Computed values

Q: What does HLE17 give for the LaBi₂Sb₂(001) surface in Cmcm (film thickness 9.5 Å)?
A: The calculated band gap is 0.00 eV.

Q: What does r2SCAN give for a neutral N interstitial in Pd9Au2Zn in P4/mmm (24-atom cell) (remark: doubtful)?
A: The density of states within about 0.4 eV of the Fermi level is 0.793 states/eV per atom.

Task: estimate the vdW-DF3-opt1 result for the (110) surface of InAlBi2 in I-42d (9.3 Å film).
Answer: electron affinity 4.03 eV

Task: estimate the r²SCAN+rVV10 result for a strontium-for-yttrium substitution in YAg₂Si₂ in I4/mmm (1/5 substitution).
Answer: density of states within about 0.4 eV of the Fermi level 0.224 states/eV per atom

Task: estimate the vdW-DF2 result for Ti₂Ni₂Zn₃ in R3̄m.
Answer: density of states within about 0.2 eV of the Fermi level 0.464 states/eV per atom

Q: What does SevenNet-0 (machine-learned potential) give for the V₂Mo(110) surface in I4/mmm (film thickness 8.5 Å)?
A: The surface energy is 2.97 J/m2.

Q: What does r2SCAN give for a neutral silicon-on-rhodium antisite in Rh₂PdSi₂ in P4/mbm (30-atom simulation cell)?
A: The density of states within about 0.4 eV of the Fermi level is 0.298 states/eV per atom.

Task: estimate the HSE06 result for Li substituting for Sn in Ti2Sn in P63/mmc (1 in 12).
Answer: density of states within about 0.4 eV of the Fermi level 0.498 states/eV per atom

Task: estimate the HSE06@PBE result for the (001) surface of stannic oxide (SnO₂) in Fd3̄m (film thickness 6.7 Å).
Answer: calculated band gap 2.69 eV
When bulk SnO2 (rutile, P42/mnm) is measured, the band gap is 3.5 eV.

Task: estimate the PET-OMat-S (machine-learned potential) result for PbCdSnTe3 in Imm2.
Answer: volume 32.5 Å³/atom

Q: What does r²SCAN+D3(BJ)-ATM give for the SrCa₅S₆(010) surface in C2/m (film thickness 12.1 Å)?
A: The electron affinity is 2.27 eV.

Task: estimate the DD-r²SCANH result for a neutral lead vacancy in caesium lead iodide (CsPbI₃) in Cmcm (30-atom simulation cell).
Answer: calculated widest gap near the Fermi level 2.641 eV and largest spin moment on one atom 0.303 μB

Q: What does r²SCAN-L give for an iodine-for-tellurium substitution (site 3 of 6) in WMoSTe₃ in Pm (1/12 substitution)?
A: The density of states within about 0.4 eV of the Fermi level is 0.329 states/eV per atom.

Task: estimate the LAK result for Hf4IrRh3As4 in P-43m.
Answer: volume 19.0 Å³/atom

Task: estimate the r²SCAN+rVV10 result for the (110) surface of MnAuAg in I4mm (11.8 Å film).
Answer: net magnetic moment 1.47 μB/atom

Task: estimate the HISS result for In3Se in R-3m.
Answer: density of states within about 0.2 eV of the Fermi level 0.323 states/eV per atom and mean Fermi velocity 9.900 10⁵ m/s